Calculated properties

Calculations on the reaction MoO(CH3)Cl2* → Mo(CH3)Cl2* + O* on Mo(110) with rev-vdW-DF2 (remark: an earlier saddle may be higher; further bonds break past the saddle) yield a Mo-O distance in the transition state (breaking bond) of 2.85 Å, a magnitude of the transition state's imaginary frequency (rigid slab) of 16 cm-1, a net Bader charge on the adsorbate in the transition state of -2.10 e and a zero-point correction to the forward barrier of -0.04 eV.